a crystal of SnO grown at anion share 1 and a temperature of 550 °C, with thallium doping of 10^18.3 per cm³ was studied in our DFT code (r2SCAN) (remark: in holes, at the solubility limit), where its log10 of the doping limit per cm³ equals 19.99.
a crystal of WSe2 grown at anion share 0.7 and a temperature of 740 °C, with niobium doping of 10^19.6 per cm³ was studied in VASP (PBEsol with hybrid band edges) (remark: in holes, at the solubility limit), where its log10 of the doping limit per cm³ equals 20.51.
4H-SiC, doped with 10^20.1 cm⁻³ Al, grown at 2100 °C with anion share 1 was studied in VASP (PBEsol) (remark: in holes, at the solubility limit), where its log10 of the doping limit per cm³ equals 20.62.
Within VASP (PBEsol with hybrid band edges), GaAs alloyed with 25% GaP, C-doped to 10^19.25 cm⁻³ and grown at 725 °C with an anion share of 0.7 (remark: in holes, at the solubility limit) is found to have a log10 of the doping limit per cm³ of 6.051.
Within VASP (PBEsol with hybrid band edges), a crystal of ZnTe grown at anion share 0.1 and a temperature of 500 °C, with arsenic doping of 10^16.75 per cm³ (remark: in holes, at the solubility limit) is found to have a log10 of the doping limit per cm³ of 18.14.
the 4H polytype of SiC containing 10^19.6 Al dopant atoms/cm³ after growth at 1950 °C in a 10^−1 bar hydrogen ambient with anion share 0.5 was studied in HSE06 defect energies in mass action (remark: hydrogen from H2 or its compound with the anion, whichever gives it the lower chemical potential; in holes, at the solubility limit), where its log10 of the doping limit per cm³ equals 18.81.
Within our DFT code (r2SCAN), niobium-doped MoS2 containing 50 mol% WS2, with a dopant concentration of 10^19.1 cm⁻³, after growth in 10^−3.5 bar of hydrogen at 900 °C and anion share 0.4 followed by annealing at 425 °C (remark: hydrogen from H2 or its compound with the anion, whichever gives it the lower chemical potential; in holes, at the solubility limit) is found to have a log10 of the doping limit per cm³ of 20.46.
a crystal of GaAs with beryllium doping of 10^17 per cm³, thermally annealed at 550 °C following 650 °C growth at anion share 0.4 under hydrogen at 10^−1 bar was studied in our DFT code (r2SCAN) (remark: in holes, at the solubility limit), where its log10 of the doping limit per cm³ equals 20.25.
Within HSE (33% exact exchange) defect energies in mass action, a crystal of SnSe grown at anion share 1 and a temperature of 700 °C, with sodium doping of 10^19.92 per cm³ (remark: in holes, at the solubility limit) is found to have a log10 of the doping limit per cm³ of 20.15.
Within VASP (PBEsol with hybrid band edges), a crystal of GaSb with zinc doping of 10^19.95 per cm³, thermally annealed at 500 °C following 700 °C growth at anion share 0.75 under hydrogen at 10^−3 bar (remark: in holes, at the solubility limit) is found to have a log10 of the doping limit per cm³ of 20.41.
Within our DFT code (r2SCAN), a crystal of GaAs grown at anion share 0 and a temperature of 800 °C, with zinc doping of 10^17 per cm³ (remark: in holes, at the solubility limit) is found to have a log10 of the doping limit per cm³ of 19.81.
AlGaN:Si (Al content 33%, Si concentration 10^19.5 cm⁻³, T_growth = 900 °C, Δμ(N) = −1 eV) was studied in our DFT code (r2SCAN, Freysoldt) (remark: the most electrons that any dose of the donor gives), where its log10 of the doping limit per cm³ equals 19.78.
Within VASP (PBEsol with hybrid band edges), WS2, doped with 10^20.6 cm⁻³ Ta, grown at 1100 °C with anion share 0.7 (remark: in holes, at the solubility limit) is found to have a log10 of the doping limit per cm³ of 20.57.
a crystal of ZnSe grown at anion share 1 and a temperature of 800 °C, with lithium doping of 10^19.5 per cm³ was studied in our DFT code (r2SCAN) (remark: in holes, at the solubility limit), where its log10 of the doping limit per cm³ equals 19.89.
Within VASP (PBEsol with hybrid band edges), a crystal of GaSb grown at anion share 0.5 and a temperature of 520 °C, with cadmium doping of 10^18.5 per cm³ (remark: in holes, at the solubility limit) is found to have a log10 of the doping limit per cm³ of 19.47.
Within HSE06 defect energies in mass action, WSe2 with 15% MoSe2, doped with 10^20.67 cm⁻³ Nb, grown at 1075 °C with anion share 0.84 (remark: in holes, at the solubility limit) is found to have a log10 of the doping limit per cm³ of 20.70.